Simulation summary

HSE06 + Boltzmann transport with a constant relaxation time gives 1T-NiTe2 (structure optimized with r2SCAN) (remark: the same calculation in r2SCAN missed its lab check on Hall coefficients for a constant mean free path; without dispersion, so weakly bound layers or chains may lie too far apart; a component's sign depends on the scattering that is assumed) an ordinary R_H (B ∥ a, B → 0, 295 K) of -1.72 ×10⁻¹⁰ m³/C, a normal Hall coefficient at 295 K in a weak magnetic field parallel to c (negative for n-type conduction) of -3.08 ×10⁻¹⁰ m³/C and an ordinary Hall effect (OHE) coefficient averaged over orientations at 295 K (weak field, negative for electrons) of -2.17 ×10⁻¹⁰ m³/C.
r²SCAN+rVV10 with PBEsol's Born charges and ε∞ gives rutile TiO2 with 2 Al for Ti and 1 O vacancy in 8 formula units (lowest arrangement found, (110) film at +1% biaxial strain, space group Cm, the ideal rutile cell's axes a ≤ b, single domain at 0 K and fixed strain) (remark: this method missed its lab check; undoped rutile TiO2 comes out much too soft) an out-of-plane dielectric constant between fields of ±1 MV/cm of 35.9, a through-thickness polarization induced by a 1 MV/cm field (polarity with the weaker response) of 2.79 μC cm⁻² and an energy density ∫E dP on charging to 1 MV/cm in the stiffer of the two out-of-plane directions of 1.36 J/cm³.
r²SCAN predicts that W vacancy in amorphous W2N (average over sites) (remark: not checked against measurements; a learned potential made the glass; sites were chosen for an easy hop of the host's atom) has a migration barrier for a neighbouring W atom jumping into the vacancy of 1.69 eV.
rev-vdW-DF2//r²SCAN+rVV10 predicts that the reaction Sn(Me2amd)* + H(Me2amd)(g) → Sn(Me2amd)2* + H* (on O) (Me2amd = N,N'-dimethylacetamidinate) at a top Sn atom (originally bonded to 5 O) on (110) face of rutile SnO2 without adsorbates (1.29 nm² surface cell) (remark: not checked against measurements; a state may be metastable; sensitive to the slab's thickness) has a ligand-uptake reaction energy of -0.38 eV.
B2GP-PLYP-D3(BJ)//ωB97X-D3(BJ) gives the gas-phase dissociation Al(iPr)Cl → Al(iPr) + Cl (remark: not checked against measurements) a bond dissociation energy D_0 of 3.69 eV.
r²SCAN gives Rb in Im-3m (r2SCAN structure) a Fermi velocity averaged over the Fermi surface of 7.89 ×10⁵ m/s.
HSE06 on r²SCAN geometries predicts that an In atom (bonded to 5 O at 2.07 to 2.25 Å) in amorphous 4:2:3 indium-gallium-zinc oxide (melt-quench model no. 4, without defects) (remark: such values missed their lab check, which had only other elements; a learned potential made the glass; the sign means little, as η is near 1) has a ¹¹⁵In quadrupolar coupling constant C_Q of 109 MHz.
r²SCAN with semicore states gives an O atom (bonded to 2 In and 2 Ga at 2.03 to 2.21 Å) in amorphous In-Ga oxide (In:Ga = 2:1) (defect-free, quenched sample 2) (remark: such values missed their lab check; a learned potential made the glass; the sign means little, as η is near 1) a ¹⁷O QCC (C_Q) of -2.94 MHz.
DLPNO-CCSD(T)/CBS//B3LYP-D4 plus ωB97M-V/SMD solvation gives the hydrolytic cleavage by H3O⁺(aq) of the Si–O bond in Si(NH2)(OH)2-OSiH3 (a molecular model of SiO_xN_y) (associative pathway, 3 additional explicit waters, etchant concentration 1 mol/L) (remark: this method missed its lab check; the change with temperature is unreliable; probably overstates the barrier, as another protonated group would leave first) a log10 of the reaction rate per bond in 1/s from the Eyring equation at 80 °C with 1 M etchant of 7.3 and a log10 of the reaction rate per bond in 1/s from the Eyring equation at 160 °C with 1 M etchant of 6.4.
r²SCAN+rVV10 gives cation-codoped polar orthorhombic ZrO2 containing Zn (3.12% of cation sites) and Mo (3.12% of cation sites) (fully relaxed, one Zr30ZnMoO64 special quasirandom structure (SQS), single-domain, x_1 along the long axis and x_3 along P, with P referenced to fluorite) (remark: not checked against measurements) a piezoelectric stress coefficient e33 of -1.93 C/m², a piezoelectric stress coefficient e31 of -2.56 C/m², a piezoelectric stress coefficient e32 of -2.27 C/m², a piezoelectric stress coefficient e15 of -0.34 C/m² and a piezoelectric stress coefficient e24 of 0.73 C/m².
rev-vdW-DF2//r²SCAN+rVV10 gives the etch step (*Ge)SiI3 + I2(g) → *GeI + SiI4(g) (I2 breaking the last Si-Ge back bond) on Ge(111) surface with each topmost Ge atom bonded to one H atom (1.25 nm² surface cell) (remark: not checked against measurements) an energy of adsorption before reaction (negative = favourable) of -0.58 eV, an overall reaction energy (isolated reactants to isolated products) of -1.08 eV, an energy change on forming the adsorbed products from the separated reactants of -1.56 eV and a desorption energy of the gas-phase product of 0.48 eV.
r²SCAN gives an In atom (neighbours O at 2.05, 2.15, 2.17, 2.17 and 2.25 Å; nearest metal Ga at 3.09 Å; 4.56 Å from the defect) at an O vacancy (charge +1; the missing O was bonded to 2 In and 1 Ga; nearest metals Ga at 2.0 Å, In at 2.3 Å, In at 2.7 Å, Zn at 3.6 Å and Ga at 3.8 Å) in amorphous In-Ga-Zn oxide (In:Ga:Zn = 10:1:1) (remark: not checked against measurements; a learned potential made the glass; this method's Ga and In couplings were 30 to 70% too small in two measured radicals; the isotropic part lacks core polarization; this form is never the stable one in HSE06) an isotropic part of the ¹¹⁵In hyperfine tensor of 190 MHz, a principal hyperfine parameter A_ii of ¹¹⁵In (smallest in magnitude) of 188 MHz, a ¹¹⁵In hyperfine coupling tensor principal component (intermediate in magnitude) of 188 MHz and a ¹¹⁵In A-tensor principal value (largest by absolute value) of 194 MHz.
HSE06 on r²SCAN+rVV10 geometries predicts that Al on the Zr sublattice paired with a missing O atom at the 180° ferroelectric domain wall on (010) in polar orthorhombic (Pca2₁) ZrO2 (defect complex of charge +1 at (0, 0, 0) and (-0.25, -0.25, 0.25) in the paraelectric parent cell, 3-coordinated O site, one per 54 Å² of wall, tetragonal pattern unreversed, polar layers unshifted, oxygen staying within its cation tetrahedron as the wall advances) (remark: not checked against measurements; the wall slides freely from some places; uncorrected for its images' field, which can attract the wall) has a highest overall energy barrier for domain-wall motion past the defect in the easier direction of 1.079 eV and an overall activation energy for the domain wall to cross the defect, harder direction of 1.182 eV.
transition-state theory on RPBE//r²SCAN+rVV10 gives the ligand transfer F* + AlCl(CH3)2 → Cl* + AlF(CH3)2, which hands Cl to a top Zn atom (originally bonded to 4 F and 1 O) on fluorinated wurtzite ZnO(10-10), with 11.9 F per nm² (1.34 nm² cell) (remark: r2SCAN+rVV10 missed its lab check on barriers; a higher saddle may lie on the way; a lower path may exist; the products lie above the transition state; the surface is metastable, as it has a lower form) a common logarithm of the elementary-step rate constant in s⁻¹ at 150 °C, referenced to the adsorbed state of 7.9, a common logarithm of the elementary-step rate constant in s⁻¹ at 250 °C, referenced to the adsorbed state of 8.8 and a common logarithm of the elementary-step rate constant in s⁻¹ at 350 °C, referenced to the adsorbed state of 9.4.
ωB97M-V//ωB97X-D3(BJ) predicts that the CCl2 + O⁻ channel of DEA to gaseous COCl2 (remark: not checked against measurements) has a thermodynamic threshold energy at 0 K of 5.71 eV.
r²SCAN+rVV10 gives SiH3(NMe2) adsorbed on bare α-MoO3(010) (undissociated, 0.77 molecules/nm²) (remark: the gap nearly closes, so it's sensitive to the cell and method; at best metastable, as a reacted form is lower in r2SCAN+rVV10) a net Bader charge of the adsorbate of 0.33 e, a shift in the local vacuum level above the surface upon adsorption of -0.98 eV and an absolute Hirshfeld spin moment of the adsorbate of 0.29 Bohr magnetons.